Calculated properties

- Mg2CdZn2S5 (space group No. 119), conduction-band electrons: HSE06 + SOC S (600 K, doping 1e+18 cm⁻³) -395 uV/K, S (600 K, doping 1e+19 cm⁻³) -206 uV/K, S (600 K, doping 1e+20 cm⁻³) -66 uV/K
- orthorhombic perovskite calcium zirconium sulfide, conduction-band electrons: HSE06 + SOC S (600 K, doping 1e+18 cm⁻³) -672 uV/K, S (600 K, doping 1e+19 cm⁻³) -475 uV/K, S (600 K, doping 1e+20 cm⁻³) -282 uV/K, S (600 K, doping 1e+21 cm⁻³) -104 uV/K
- cesium tin fluoride (CsSnF3) (space group No. 62), free holes: r²SCAN + SOC S (600 K, doping 1e+18 cm⁻³) 737 uV/K, S (600 K, doping 1e+19 cm⁻³) 538 uV/K, S (600 K, doping 1e+20 cm⁻³) 341 uV/K, S (600 K, doping 1e+21 cm⁻³) 153 uV/K
- CuInZrSe3 (space group No. 63), conduction-band electrons: HSE06 + SOC S (600 K, doping 1e+18 cm⁻³) -658 uV/K, S (600 K, doping 1e+19 cm⁻³) -466 uV/K, S (600 K, doping 1e+20 cm⁻³) -270 uV/K, S (600 K, doping 1e+21 cm⁻³) -84 uV/K
- stannite-type Cu2ZnGeTe4, free holes: r²SCAN + SOC (remark: The undoped crystal's own electrons and holes change the coefficient by 10 μV/K or more up to 10²⁰ per cm³ at 300 K, up to 10²⁰ at 600 K and up to 10²⁰ at 900 K, and the second set's often at heavier doping and lower temperature too. Those values, of which some even have their sign reversed, hang on the overlap, and on giving electrons and holes the same relaxation time. r2SCAN can close a real gap. HSE06 gives these bands a gap of 0.22 eV) S (600 K, doping 1e+18 cm⁻³) -7 uV/K, S (600 K, doping 1e+19 cm⁻³) -4 uV/K, S (600 K, doping 1e+20 cm⁻³) 32 uV/K, S (600 K, doping 1e+21 cm⁻³) 66 uV/K
- Ca2Ir2Si (space group No. 15), conduction-band electrons: r²SCAN + SOC (remark: The undoped crystal's own electrons and holes change the coefficient by 10 μV/K or more up to 10²¹ per cm³ at 300 K, up to 10²¹ at 600 K and up to 10²¹ at 900 K, and the second set's often at heavier doping and lower temperature too. Those values hang on the overlap, and on giving electrons and holes the same relaxation time. HSE06 gives these bands no gap) S (600 K, doping 1e+18 cm⁻³) -16 uV/K, S (600 K, doping 1e+19 cm⁻³) -16 uV/K, S (600 K, doping 1e+20 cm⁻³) -16 uV/K, S (600 K, doping 1e+21 cm⁻³) -12 uV/K
- Sr2P2TeO9 (space group No. 2), conduction-band electrons: r²SCAN + SOC S (600 K, doping 1e+18 cm⁻³) -667 uV/K, S (600 K, doping 1e+19 cm⁻³) -469 uV/K, S (600 K, doping 1e+20 cm⁻³) -271 uV/K, S (600 K, doping 1e+21 cm⁻³) -80 uV/K
- ZrGeSe3S (space group Cmc21), holes: HSE06 + SOC S (600 K, doping 1e+18 cm⁻³) 517 uV/K, S (600 K, doping 1e+19 cm⁻³) 321 uV/K, S (600 K, doping 1e+20 cm⁻³) 144 uV/K, S (600 K, doping 1e+21 cm⁻³) 43 uV/K
- Mg3ZnSe4 (space group No. 215), free holes: HSE06 + SOC S (600 K, doping 1e+18 cm⁻³) 673 uV/K, S (600 K, doping 1e+19 cm⁻³) 475 uV/K, S (600 K, doping 1e+20 cm⁻³) 282 uV/K, S (600 K, doping 1e+21 cm⁻³) 123 uV/K
- tetragonal double perovskite barium holmium tantalate, conduction-band electrons: HSE06 S (600 K, doping 1e+18 cm⁻³) -689 uV/K, S (600 K, doping 1e+19 cm⁻³) -491 uV/K, S (600 K, doping 1e+20 cm⁻³) -297 uV/K, S (600 K, doping 1e+21 cm⁻³) -125 uV/K
- silver metagermanate (Ag2GeO3) (space group No. 19), free holes: HSE06 + SOC S (600 K, doping 1e+18 cm⁻³) 688 uV/K, S (600 K, doping 1e+19 cm⁻³) 490 uV/K, S (600 K, doping 1e+20 cm⁻³) 294 uV/K, S (600 K, doping 1e+21 cm⁻³) 118 uV/K
- AgIn3P2Se2 (space group No. 115), conduction-band electrons: HSE06 + SOC S (600 K, doping 1e+18 cm⁻³) -286 uV/K, S (600 K, doping 1e+19 cm⁻³) -120 uV/K